Simulation summary

rutile zinc fluoride (P4₂/mnm, #136), Znᵢ center, in the growth limit that most favours this defect
functional: r2SCAN with HSE06 band edges
formation energy with Fermi level in mid gap: -0.45 eV